the reaction CH4* → CH3* + H* on Mo/Si-terminated tetragonal MoSi2(110) | RPBE//rev-vdW-DF2 (remark: the reactant is unbound in this method, so this means little) | Ea from the adsorbed reactant 1.05 eV
the reaction CH3CH(CH3)OH* → CH3CH(CH3)O* + H* on Ru(0001) precovered with 5.9 CH3 per nm², 1.02 nm² cell | r²SCAN+rVV10//rev-vdW-DF2 (remark: the same calculation in rev-vdW-DF2 missed its lab check on clean surfaces' barriers) | Ea from the adsorbed reactant 0.57 eV | ΔΔE_TS (covered − clean, each vs. gas phase) 0.23 eV